DFT results

DFT (PBE) run on γ-tin(II) fluoride, (001)-oriented surface, 8.2 Å film (remark: doubtful: it includes the strain energy of another functional's geometry) finished: surface energy = 0.12 J/m²
DFT (PBEsol) run on TaSbNbVO10 (Pm) finished: density = 4.669 g/cm³, mean distance to the nearest neighbour = 1.834 Å, lattice constant a = 5.058 Å, lattice constant b = 3.463 Å, lattice constant c = 12.32 Å, β of the conventional cell = 90.92 °
AM05 run on ordered Hf2Al0.75Ga0.25 (P422) (remark: doubtful: it includes the strain energy of another functional's geometry) finished: energy of mixing from Hf2Ga and Hf2Al in the I4/mcm structure = -1.427 meV/atom
DFT (PBEsol) run on ordered Mg0.6Zn0.4O, (100)-cut slab, about 13 Å thick ({211} on the underlying cubic axes), with Cd for the outermost Zn finished: work function = 5.31 eV
CHGNet 0.3.0 (machine-learned potential) run on rock-salt lead(II) sulfide, (001)-oriented surface, 18.1 Å film finished: surface energy = 0.10 J/m²
DFT (PBEsol) run on AlGa2N3 (P3m1), (11-20)-oriented surface, 9.5 Å film finished: electron affinity = 3.89 eV
PET-OMAD-S+D3(BJ) (machine-learned potential) run on Zn3HgCd2Se3Te3 (P31m) finished: shear modulus (Hill average) = 14.67 GPa, Young's modulus (Hill average) = 40.21 GPa, highest zone-centre vibration of the computed cell = 204.6 cm⁻¹, energy of mixing from HgZnSeTe and CdZnSeTe in the P3m1 structure = 0.173 meV/atom, Poisson's ratio (Hill average) = 0.370, longitudinal speed of sound in a polycrystal = 3.355 km/s
DFT (PBE) run on Cd4Mg2SSe5 (P3m1) finished: density = 4.544 g/cm³, mean distance to the nearest neighbour = 2.617 Å, lattice constant a = 4.309 Å, lattice constant c = 21.02 Å, mean distance from Cd to its 4 nearest neighbours = 2.650 Å
PBE+D3 run on Cu (copper) (Fm-3m), (111)-oriented surface, 12.6 Å film finished: surface energy = 2.17 J/m² [measured: Cu (Fm-3m): mean surface energy = 1.65 J/m² (solid-vapor)]
DFT (PBE) run on TaWTiC3 (I4mm), vanadium substituting for Ta, 1 in 5 finished: density of states within about 0.4 eV of the Fermi level = 0.351 states/eV per atom
HSE06@PBE run on K2ClBr (R-3m), (10-10) surface, 5.1 Å film finished: ionization potential = 6.30 eV
PBE+D3(BJ) run on Mo3WS6Se2 (P3m1), neutral O_i, 36-atom cell (remark: doubtful: the cells may differ in a second way, such as a distortion that only some of them made, so their differences needn't come from the stated change) finished: computed gap between filled and empty levels = 0.089 eV